DFT results

| formula | case | method | remark | result |
|---|---|---|---|---|
| amorphous InGaZnO4 generated with a cooling rate of 3 K/ps | O vacancy holding one H (charge 0; as H on metal; the missing O was bonded to 2 In and 1 Zn; nearest metals In at 1.9 Å, In at 2.1 Å, Zn at 2.1 Å, Ga at 3.3 Å and Zn at 3.4 Å) | LAK on r2SCAN geometries | not checked against measurements; a learned potential made the glass; it may ionize in a larger cell; this form is never the stable one in HSE06 | overall ESR hyperfine broadening from In, Ga and H nuclei (standard deviation σ) 393.7 mT; standard deviation of the full EPR spectrum due to In, Ga and H hyperfine splittings excluding the largest-contributing nucleus 155.3 mT; effective fraction of the ~170-atom cell over which the spin is delocalised (participation ratio) 0.054 |
| In-Ga-Zn oxide (amorphous, 10:1:1 metal atomic ratio) | O vacancy holding one H (charge 0; as H on metal; the missing O was bonded to 3 In and 1 Ga; nearest metals Ga at 1.8 Å, In at 2.3 Å, In at 2.5 Å, In at 2.8 Å and In at 3.5 Å) | LAK on r2SCAN geometries | not checked against measurements; a learned potential made the glass; it may ionize in a larger cell; this form is never the stable one in HSE06 | overall ESR hyperfine broadening from In, Ga and H nuclei (standard deviation σ) 725.3 mT; standard deviation of the full EPR spectrum due to In, Ga and H hyperfine splittings excluding the largest-contributing nucleus 18.1 mT; effective fraction of the ~180-atom cell over which the spin is delocalised (participation ratio) 0.024 |
| In-Ga-Zn oxide (amorphous, 1:1:2 metal atomic ratio) | O vacancy holding one H (charge 0; with one electron trapped on metals) | LAK on r2SCAN geometries | not checked against measurements; a learned potential made the glass; such forms are almost never the stable ones; some sites may ionize in a larger cell; some sites have a separate and much higher structure than the next lower charge's | standard deviation of the full EPR spectrum due to In, Ga and H hyperfine coupling, averaged over 22 sites 286.4 mT; narrowest overall EPR linewidth (standard deviation) from In, Ga and H hyperfine interactions across 22 sites 16.0 mT; highest root-mean-square width of the overall ESR hyperfine envelope from In, Ga and H nuclei among 22 sites 640.2 mT; site-to-site scatter (1σ, 22 sites) in the standard deviation of the entire EPR pattern arising from In, Ga and H hyperfine interactions 216.8 mT |
| In-Ga-Zn oxide (amorphous, 2:3:1 metal atomic ratio) | O vacancy (charge +1) | r2SCAN meta-GGA | not checked against measurements; a learned potential made the glass; such forms are almost never the stable ones; some sites may ionize in a larger cell; some sites aren't minima in HSE06 | standard deviation of the full EPR spectrum due to In, Ga and H hyperfine coupling, averaged over 28 sites 217.7 mT; narrowest overall EPR linewidth (standard deviation) from In, Ga and H hyperfine interactions across 28 sites 11.5 mT; highest root-mean-square width of the overall ESR hyperfine envelope from In, Ga and H nuclei among 28 sites 684.0 mT; site-to-site scatter (1σ, 28 sites) in the standard deviation of the entire EPR pattern arising from In, Ga and H hyperfine interactions 195.7 mT |
| In-Ga-Zn oxide (amorphous, 1:4:1 metal atomic ratio) | O vacancy with one H 3.0 Å away (charge 0; as a hydroxyl; the missing O was bonded to 1 In and 2 Ga; the metals nearest to the vacant site are Ga at 1.4 Å, In at 1.7 Å, Ga at 1.7 Å, Ga at 3.3 Å and Ga at 3.4 Å) | LAK on r2SCAN geometries | not checked against measurements; a learned potential made the glass; it may ionize in a larger cell | overall ESR hyperfine broadening from In, Ga and H nuclei (standard deviation σ) 442.4 mT; standard deviation of the full EPR spectrum due to In, Ga and H hyperfine splittings excluding the largest-contributing nucleus 81.1 mT; effective fraction of the ~170-atom cell over which the spin is delocalised (participation ratio) 0.040 |